Computed values

Within PET-MAD-S 1.6 (machine-learned potential), GaBP$_2$ (space group Cmmm, no. 65) is found to have a bulk modulus of 107 GPa.

PdNi$_2$ (space group P-3m1, no. 164) was studied in MEAM (force field), where its bulk modulus equals 188 GPa.

PtNiZn$_3$ (space group C2/c, no. 15) was studied in GGA-PBEsol, where its bulk modulus equals 166 GPa.

MgAg$_2$SiS$_4$ (space group I-42m, no. 121) was studied in PET-MAD-S 1.6+D3(BJ) (machine-learned potential), where its bulk modulus equals 63 GPa.